{"formula": "InGaZnO4", "sg": "P2/m", "case": "Sn on In's site next to a vacancy of Ga, Ga and Zn ordered in rows, charge -1, spin 1/2, on the In site with 6 O at a mean 2.19 Å, about C1 symmetry, nucleus: O with 2 Ga at 1.90 to 1.91 Å and 1 Zn at 1.99 Å, 2.59 Å from the atom with the most spin", "xc": "DFT-HSE06", "smallest-magnitude principal value of the ¹⁷O hyperfine tensor [MHz]": -0.17, "¹⁷O A-tensor eigenvalue of intermediate magnitude [MHz]": -0.48, "principal component of A(¹⁷O) with the largest absolute value [MHz]": -20.4, "A_iso^core(¹⁷O) [MHz]": 5.14}
{"formula": "cubic Mo", "sg": "Im3̄m, no. 229", "case": "free-standing 1.12 nm thick (110) film, thickness of 5 atomic planes", "xc": "DFT-r2SCAN", "geometry-optimised interlayer separation (layers 1 and 2 from the top) [Å]": 2.120, "geometry-optimised interlayer separation (layers 2 and 3 from the top) [Å]": 2.243, "geometry-optimised interlayer separation (layers 3 and 4 from the top) [Å]": 2.243}